{"compound": "HfW2S3Se3", "system": "nanosheet, strained +0.5% along both in-plane axes", "method": "SevenNet-0 (machine-learned potential)", "energy relative to the unstrained cell [meV/atom]": 0.615, "mean in-plane stress, positive in tension [N/m]": 0.597}
{"compound": "tetragonal ordered Sc0.5In0.5Co3N", "space_group": "P4/mmm, #123", "system": "under biaxial strain of -3% in the (001) plane, other dimensions fixed", "method": "PET-OMat-S (machine-learned potential)", "energy relative to the unstrained cell [meV/atom]": 27.98, "mean in-plane stress, positive in tension [GPa]": -14.34}
{"compound": "tetragonal GaPSe4", "space_group": "I-4, #82", "system": "(001) biaxial strain, ε = -2.4%", "method": "PET-OMat-S (machine-learned potential)", "energy relative to the unstrained cell [meV/atom]": 1.266, "mean in-plane stress, positive in tension [GPa]": -0.312}
{"compound": "monoclinic KNaTiO3", "space_group": "C2/c, #15", "system": "-1.5% axial strain in the [010] direction", "method": "PET-OMAD-S (machine-learned potential)", "energy relative to the unstrained cell [meV/atom]": 0.831, "uniaxial stress, positive in tension [GPa]": -1.323}
{"compound": "ε-FeSi", "space_group": "P213", "system": "+0.8% uniaxial strain along [001]", "method": "DFT-PBE", "energy relative to the unstrained cell [meV/atom]": 0.650, "uniaxial stress, positive in tension [GPa]": 2.436}
{"compound": "H2ZnO2", "system": "nanosheet, strained +2% along both in-plane axes", "method": "DFT-r2SCAN", "energy relative to the unstrained cell [meV/atom]": 4.209, "mean in-plane stress, positive in tension [N/m]": 1.859}
{"compound": "hexagonal KZnP", "space_group": "P6_3/mmc, #194", "system": "(0001) biaxial strain, ε = +2%", "method": "PBE+D4", "energy relative to the unstrained cell [meV/atom]": 8.244, "mean in-plane stress, positive in tension [GPa]": 2.646}
{"compound": "rhombohedral ordered Zn0.5Hg0.5Te", "space_group": "R3m, #160", "system": "(0001) biaxial strain, ε = +2%", "method": "Stillinger-Weber (force field)", "energy relative to the unstrained cell [meV/atom]": 6.459, "mean in-plane stress, positive in tension [GPa]": 1.658}
{"compound": "tetragonal FeNiB2", "space_group": "I-4m2, #119", "system": "under biaxial strain of -4.5% in the (110) plane, other dimensions fixed", "method": "MACE-MPA-0 (machine-learned potential)", "energy relative to the unstrained cell [meV/atom]": 66.94, "mean in-plane stress, positive in tension [GPa]": -37.76}
{"compound": "monoclinic Sn5SbAs6", "space_group": "Cm, #8", "system": "(100) biaxial strain, ε = +0.5%", "method": "vdW-DF-cx", "remark": "doubtful: it includes the strain energy of another functional's geometry", "energy relative to the unstrained cell [meV/atom]": 2.200}
{"compound": "In5Ga2PAs6", "space_group": "R3m", "system": "+1.5% biaxial strain in the (0001) plane, other dimensions held", "method": "DFT-PBEsol", "energy relative to the unstrained cell [meV/atom]": 4.916, "mean in-plane stress, positive in tension [GPa]": 1.999}
{"compound": "trigonal Nb6WC2N5", "space_group": "P3m1, #156", "system": "under biaxial strain of +1.5% in the (0001) plane, other dimensions fixed", "method": "LAK", "remark": "doubtful: it includes the strain energy of another functional's geometry", "energy relative to the unstrained cell [meV/atom]": -28.73}
{"compound": "WMoSe3Te", "space_group": "P3m1", "system": "+1% biaxial strain in the (0001) plane", "method": "PET-MAD-S 1.6+D3(BJ) (machine-learned potential)", "energy relative to the unstrained cell [meV/atom]": 2.427, "mean in-plane stress, positive in tension [GPa]": 1.758}
{"compound": "trigonal AgInAsCl", "space_group": "P3m1, #156", "system": "(0001) biaxial strain, ε = -2%", "method": "DFT-r2SCAN", "energy relative to the unstrained cell [meV/atom]": 5.945, "mean in-plane stress, positive in tension [GPa]": -1.721}
{"compound": "tetragonal LaPd2Sb2", "space_group": "P4/nmm, #129", "system": "(100) biaxial strain, ε = -1%", "method": "MACE-MPA-0 (machine-learned potential)", "energy relative to the unstrained cell [meV/atom]": 1.577, "mean in-plane stress, positive in tension [GPa]": -1.104}
{"compound": "C", "space_group": "Fd-3m", "system": "+2% biaxial strain in the (110) plane", "method": "AIREBO (force field)", "energy relative to the unstrained cell [meV/atom]": 17.95, "mean in-plane stress, positive in tension [GPa]": 24.21}